FeMn in Pm$\bar{3}$m, no. 221 | r2SCAN+SOC (remark: doubtful) | theoretical electronic band gap: 0.00 eV